Computed values

Compound & Space group & Method & Remark & Mixing energy relative to MgZn2P2 and CdZn2P2 in the P-3m1 structure [meV atom⁻¹] \\
\hline
MgCdZn4P4 & C2/m & hybrid DFT (HSE06) & doubtful: it includes the strain energy of another functional's geometry & 4.772 \\